{"compound": "AlCdCuTe3", "space_group": "Cm", "method": "r²SCAN+rVV10 and r²SCAN", "maximum longitudinal piezoelectric stress coefficient [C m⁻²]": 0.10, "effective d_33 along the optimum direction [pC/N]": 1.6, "maximum shear piezoelectric coefficient d [pC/N]": 2.4, "abs(d_h) [pC/N]": 0.5, "largest longitudinal piezoelectric voltage constant [mV m/N]": 17.1, "max. thickness-mode k² [%]": 0.1}
{"compound": "CdAg4Si2S7", "space_group": "Cc", "method": "DFT-r2SCAN", "maximum longitudinal piezoelectric stress coefficient [C m⁻²]": 0.39, "effective d_33 along the optimum direction [pC/N]": 11.2, "maximum shear piezoelectric coefficient d [pC/N]": 20.3, "abs(d_h) [pC/N]": 2.6, "largest longitudinal piezoelectric voltage constant [mV m/N]": 124, "max. thickness-mode k² [%]": 2.4}
{"compound": "BaSrGeO4", "space_group": "P212121", "method": "DFT-r2SCAN", "maximum longitudinal piezoelectric stress coefficient [C m⁻²]": 0.02, "effective d_33 along the optimum direction [pC/N]": 0.4, "maximum shear piezoelectric coefficient d [pC/N]": 4.5, "abs(d_h) [pC/N]": 0.0, "largest longitudinal piezoelectric voltage constant [mV m/N]": 3.2, "max. thickness-mode k² [%]": 0.0}
{"compound": "ordered Hg0.5Zn0.5S", "space_group": "Pmn21", "method": "DFT-r2SCAN", "maximum longitudinal piezoelectric stress coefficient [C m⁻²]": 0.45, "effective d_33 along the optimum direction [pC/N]": 7.1, "maximum shear piezoelectric coefficient d [pC/N]": 13.8, "abs(d_h) [pC/N]": 1.3, "largest longitudinal piezoelectric voltage constant [mV m/N]": 57.1, "max. thickness-mode k² [%]": 1.4}
{"compound": "Bi2FeTiO6", "space_group": "P1", "method": "r²SCAN+U and HSE06", "maximum longitudinal piezoelectric stress coefficient [C m⁻²]": 4.51, "effective d_33 along the optimum direction [pC/N]": 98.7, "maximum shear piezoelectric coefficient d [pC/N]": 180, "abs(d_h) [pC/N]": 46.8, "largest longitudinal piezoelectric voltage constant [mV m/N]": 137, "max. thickness-mode k² [%]": 40.4}
{"compound": "wurtzite-stannite Cu2HgGeS4", "space_group": "Pmn21", "method": "DFT-r2SCAN", "maximum longitudinal piezoelectric stress coefficient [C m⁻²]": 0.37, "effective d_33 along the optimum direction [pC/N]": 4.2, "maximum shear piezoelectric coefficient d [pC/N]": 10.2, "abs(d_h) [pC/N]": 1.0, "largest longitudinal piezoelectric voltage constant [mV m/N]": 33.0, "max. thickness-mode k² [%]": 0.8}
{"compound": "VTaAg6Se8", "space_group": "P-4m2", "method": "r²SCAN+rVV10 and r²SCAN", "maximum longitudinal piezoelectric stress coefficient [C m⁻²]": 0.10, "effective d_33 along the optimum direction [pC/N]": 9.6, "maximum shear piezoelectric coefficient d [pC/N]": 16.8, "abs(d_h) [pC/N]": 0.0, "largest longitudinal piezoelectric voltage constant [mV m/N]": 172, "max. thickness-mode k² [%]": 0.6}
{"compound": "FeMnLiF6", "space_group": "P321", "method": "r²SCAN+U and HSE06", "maximum longitudinal piezoelectric stress coefficient [C m⁻²]": 0.04, "effective d_33 along the optimum direction [pC/N]": 1.5, "maximum shear piezoelectric coefficient d [pC/N]": 6.6, "abs(d_h) [pC/N]": 0.0, "largest longitudinal piezoelectric voltage constant [mV m/N]": 19.8, "max. thickness-mode k² [%]": 0.0}
{"compound": "ZnCa4O5", "space_group": "I4", "method": "DFT-r2SCAN", "maximum longitudinal piezoelectric stress coefficient [C m⁻²]": 1.26, "effective d_33 along the optimum direction [pC/N]": 7.7, "maximum shear piezoelectric coefficient d [pC/N]": 6.8, "abs(d_h) [pC/N]": 4.8, "largest longitudinal piezoelectric voltage constant [mV m/N]": 54.7, "max. thickness-mode k² [%]": 6.1}
{"compound": "2H-SiC", "space_group": "P63mc", "method": "DFT-r2SCAN", "maximum longitudinal piezoelectric stress coefficient [C m⁻²]": 0.33, "effective d_33 along the optimum direction [pC/N]": 0.6, "maximum shear piezoelectric coefficient d [pC/N]": 0.7, "abs(d_h) [pC/N]": 0.1, "largest longitudinal piezoelectric voltage constant [mV m/N]": 6.4, "max. thickness-mode k² [%]": 0.2}
{"compound": "Eu2MgSi2O7", "space_group": "P-421m", "method": "PBEsol+U", "maximum longitudinal piezoelectric stress coefficient [C m⁻²]": 0.02, "effective d_33 along the optimum direction [pC/N]": 0.0, "maximum shear piezoelectric coefficient d [pC/N]": 2.9, "abs(d_h) [pC/N]": 0.0, "largest longitudinal piezoelectric voltage constant [mV m/N]": 0.0, "max. thickness-mode k² [%]": 0.0}
{"compound": "AlCu2YSr2O7", "space_group": "Ima2", "method": "r²SCAN and HSE06", "maximum longitudinal piezoelectric stress coefficient [C m⁻²]": 0.59, "effective d_33 along the optimum direction [pC/N]": 2.8, "maximum shear piezoelectric coefficient d [pC/N]": 4.9, "abs(d_h) [pC/N]": 0.3, "largest longitudinal piezoelectric voltage constant [mV m/N]": 18.5, "max. thickness-mode k² [%]": 0.9}
{"compound": "AlSrSiH", "space_group": "P3m1", "method": "DFT-r2SCAN", "maximum longitudinal piezoelectric stress coefficient [C m⁻²]": 0.62, "effective d_33 along the optimum direction [pC/N]": 8.9, "maximum shear piezoelectric coefficient d [pC/N]": 8.7, "abs(d_h) [pC/N]": 8.2, "largest longitudinal piezoelectric voltage constant [mV m/N]": 55.3, "max. thickness-mode k² [%]": 3.4}
{"compound": "NiMgCaH4", "space_group": "P213", "method": "DFT-r2SCAN", "maximum longitudinal piezoelectric stress coefficient [C m⁻²]": 0.62, "effective d_33 along the optimum direction [pC/N]": 9.3, "maximum shear piezoelectric coefficient d [pC/N]": 16.1, "abs(d_h) [pC/N]": 0.0, "largest longitudinal piezoelectric voltage constant [mV m/N]": 43.1, "max. thickness-mode k² [%]": 1.9}
{"compound": "Zn2MnF6", "space_group": "R3", "method": "r²SCAN+U and HSE06", "maximum longitudinal piezoelectric stress coefficient [C m⁻²]": 0.22, "effective d_33 along the optimum direction [pC/N]": 3.0, "maximum shear piezoelectric coefficient d [pC/N]": 7.8, "abs(d_h) [pC/N]": 2.6, "largest longitudinal piezoelectric voltage constant [mV m/N]": 54.0, "max. thickness-mode k² [%]": 1.0}
{"compound": "Ba4GeSiS8", "space_group": "Pmc21", "method": "r²SCAN+rVV10 and r²SCAN", "maximum longitudinal piezoelectric stress coefficient [C m⁻²]": 0.05, "effective d_33 along the optimum direction [pC/N]": 1.4, "maximum shear piezoelectric coefficient d [pC/N]": 4.5, "abs(d_h) [pC/N]": 0.3, "largest longitudinal piezoelectric voltage constant [mV m/N]": 12.5, "max. thickness-mode k² [%]": 0.0}
{"compound": "Se", "space_group": "C2221", "method": "r²SCAN+rVV10 and r²SCAN", "maximum longitudinal piezoelectric stress coefficient [C m⁻²]": 0.24, "effective d_33 along the optimum direction [pC/N]": 24.4, "abs(d_h) [pC/N]": 0.0, "largest longitudinal piezoelectric voltage constant [mV m/N]": 304, "max. thickness-mode k² [%]": 3.3, "square of the largest thickness-shear coupling factor k [%]": 12.0}
{"compound": "Pt4SeS3", "space_group": "P-4m2", "method": "DFT-r2SCAN", "maximum longitudinal piezoelectric stress coefficient [C m⁻²]": 0.05, "effective d_33 along the optimum direction [pC/N]": 1.0, "maximum shear piezoelectric coefficient d [pC/N]": 2.7, "abs(d_h) [pC/N]": 0.0, "largest longitudinal piezoelectric voltage constant [mV m/N]": 7.8, "max. thickness-mode k² [%]": 0.0}
{"compound": "Mg4P6N12Se", "space_group": "I-43m", "method": "DFT-r2SCAN", "maximum longitudinal piezoelectric stress coefficient [C m⁻²]": 0.36, "effective d_33 along the optimum direction [pC/N]": 1.9, "maximum shear piezoelectric coefficient d [pC/N]": 3.3, "abs(d_h) [pC/N]": 0.0, "largest longitudinal piezoelectric voltage constant [mV m/N]": 28.6, "max. thickness-mode k² [%]": 0.7}
{"compound": "Cu2BiYO2S2", "space_group": "P4mm", "method": "DFT-r2SCAN", "maximum longitudinal piezoelectric stress coefficient [C m⁻²]": 0.71, "effective d_33 along the optimum direction [pC/N]": 10.3, "maximum shear piezoelectric coefficient d [pC/N]": 25.3, "abs(d_h) [pC/N]": 1.9, "largest longitudinal piezoelectric voltage constant [mV m/N]": 35.7, "max. thickness-mode k² [%]": 1.3}
{"compound": "TlIO3 (thallium(I) iodate)", "space_group": "R3m", "method": "DFT-r2SCAN", "maximum longitudinal piezoelectric stress coefficient [C m⁻²]": 1.73, "effective d_33 along the optimum direction [pC/N]": 58.3, "maximum shear piezoelectric coefficient d [pC/N]": 86.0, "abs(d_h) [pC/N]": 46.6, "largest longitudinal piezoelectric voltage constant [mV m/N]": 309, "max. thickness-mode k² [%]": 42.7}
{"compound": "MoAg3O3F3", "space_group": "R3", "method": "DFT-r2SCAN", "maximum longitudinal piezoelectric stress coefficient [C m⁻²]": 0.27, "effective d_33 along the optimum direction [pC/N]": 11.8, "abs(d_h) [pC/N]": 3.0, "largest longitudinal piezoelectric voltage constant [mV m/N]": 77.5, "max. thickness-mode k² [%]": 0.6, "highest e_31,f under substrate clamping [C m⁻²]": 0.47}
{"compound": "Pb3ZrTi2O9", "space_group": "Cm", "method": "DFT-r2SCAN", "maximum longitudinal piezoelectric stress coefficient [C m⁻²]": 7.62, "largest longitudinal piezoelectric voltage constant [mV m/N]": 215, "max. thickness-mode k² [%]": 49.1, "square of the largest thickness-shear coupling factor k [%]": 63.5}
{"compound": "NbCu2KSe4", "space_group": "Ama2", "method": "r²SCAN+rVV10 and r²SCAN", "maximum longitudinal piezoelectric stress coefficient [C m⁻²]": 0.27, "abs(d_h) [pC/N]": 1.7, "largest longitudinal piezoelectric voltage constant [mV m/N]": 108, "highest e_31,f under substrate clamping [C m⁻²]": 0.43}